Q: What does r2SCAN meta-GGA give for SrSbO₂Cl (space group No. 63)?
A: The mean atoms-in-molecules (AIM) charge on Sr is 1.65 e, the mean atoms-in-molecules (AIM) charge on Sb is 1.88 e, the mean atoms-in-molecules (AIM) charge on O is -1.35 e and the mean atoms-in-molecules (AIM) charge on Cl is -0.84 e.

Task: estimate the r2SCAN meta-GGA result for Ir₂TaZrLa (space group No. 119).
Answer: mean atoms-in-molecules (AIM) charge on La 1.48 e, mean atoms-in-molecules (AIM) charge on Zr 1.50 e, mean atoms-in-molecules (AIM) charge on Ta 1.07 e and mean atoms-in-molecules (AIM) charge on Ir -2.03 e

Task: estimate the r2SCAN meta-GGA result for In₃Mg₉Ba₂ (space group No. 15).
Answer: mean atoms-in-molecules (AIM) charge on Ba 1.00 e, mean atoms-in-molecules (AIM) charge on Mg 0.90 e and mean atoms-in-molecules (AIM) charge on In -3.10 e

Q: What does r2SCAN meta-GGA give for SnCuZr₄C₂ (space group No. 187)?
A: The mean atoms-in-molecules (AIM) charge on Zr is 1.63 e, the mean atoms-in-molecules (AIM) charge on Cu is -1.20 e, the mean atoms-in-molecules (AIM) charge on Sn is -0.99 e and the mean atoms-in-molecules (AIM) charge on C is -2.17 e.

Q: What does r2SCAN+rVV10 give for C₄H₁₀CaN₂O₁₀ (space group No. 15)?
A: The mean atoms-in-molecules (AIM) charge on Ca is 1.66 e, the mean atoms-in-molecules (AIM) charge on C is 0.49 e, the mean atoms-in-molecules (AIM) charge on O is -0.83 e, the mean atoms-in-molecules (AIM) charge on N is 0.88 e and the mean atoms-in-molecules (AIM) charge on H is 0.29 e.

Q: What does r2SCAN+U give for ordered spinel NiLi₂Ge₃O₈?
A: The mean atoms-in-molecules (AIM) charge on Li is 0.90 e, the mean atoms-in-molecules (AIM) charge on Ni is 1.30 e, the mean atoms-in-molecules (AIM) charge on Ge is 2.50 e and the mean atoms-in-molecules (AIM) charge on O is -1.33 e.

Q: What does r2SCAN+rVV10 give for Ag₄SbTe₂ (space group No. 5)?
A: The mean atoms-in-molecules (AIM) charge on Ag is 0.11 e, the mean atoms-in-molecules (AIM) charge on Sb is 0.07 e and the mean atoms-in-molecules (AIM) charge on Te is -0.25 e.

Task: estimate the r2SCAN meta-GGA result for YPt8 (space group I4/mmm).
Answer: mean atoms-in-molecules (AIM) charge on Y 1.78 e and mean atoms-in-molecules (AIM) charge on Pt -0.22 e

Q: What does r2SCAN meta-GGA give for U₃PdNa₄N₈ (space group No. 12)?
A: The mean atoms-in-molecules (AIM) charge on Na is 0.85 e, the mean atoms-in-molecules (AIM) charge on Pd is 0.54 e, the mean atoms-in-molecules (AIM) charge on U is 2.47 e and the mean atoms-in-molecules (AIM) charge on N is -1.42 e.

Task: estimate the r2SCAN meta-GGA result for Al₃UC₃ (space group No. 194).
Answer: mean atoms-in-molecules (AIM) charge on U 1.53 e, mean atoms-in-molecules (AIM) charge on Al 2.34 e and mean atoms-in-molecules (AIM) charge on C -2.85 e

Task: estimate the r2SCAN meta-GGA result for AgIrSbO6 (space group P-31c).
Answer: mean atoms-in-molecules (AIM) charge on Ag 0.99 e, mean atoms-in-molecules (AIM) charge on Ir 2.16 e, mean atoms-in-molecules (AIM) charge on Sb 2.97 e and mean atoms-in-molecules (AIM) charge on O -1.02 e

Q: What does r2SCAN meta-GGA give for Au₃Sr₆Ba (space group No. 11)?
A: The mean atoms-in-molecules (AIM) charge on Ba is 0.54 e, the mean atoms-in-molecules (AIM) charge on Sr is 1.01 e and the mean atoms-in-molecules (AIM) charge on Au is -2.19 e.

Q: What does r2SCAN meta-GGA give for Rb₂Lu₂Te₆O₁₆ (space group No. 2)?
A: The mean atoms-in-molecules (AIM) charge on Rb is 0.90 e, the mean atoms-in-molecules (AIM) charge on Lu is 2.27 e, the mean atoms-in-molecules (AIM) charge on Te is 2.32 e and the mean atoms-in-molecules (AIM) charge on O is -1.27 e.

Q: What does r2SCAN+U give for Pu₃TlK₂O₁₂ (space group No. 166)?
A: The mean atoms-in-molecules (AIM) charge on K is 0.92 e, the mean atoms-in-molecules (AIM) charge on Tl is 0.83 e, the mean atoms-in-molecules (AIM) charge on Pu is 2.80 e and the mean atoms-in-molecules (AIM) charge on O is -0.92 e.

Task: estimate the r2SCAN meta-GGA result for Y2SiO4S (space group Pbcm).
Answer: mean atoms-in-molecules (AIM) charge on Y 2.23 e, mean atoms-in-molecules (AIM) charge on Si 3.30 e, mean atoms-in-molecules (AIM) charge on O -1.61 e and mean atoms-in-molecules (AIM) charge on S -1.35 e

Task: estimate the r2SCAN+rVV10 result for TiTl₂I₅Br (space group No. 107).
Answer: mean atoms-in-molecules (AIM) charge on Tl 0.71 e, mean atoms-in-molecules (AIM) charge on Ti 1.77 e, mean atoms-in-molecules (AIM) charge on I -0.52 e and mean atoms-in-molecules (AIM) charge on Br -0.58 e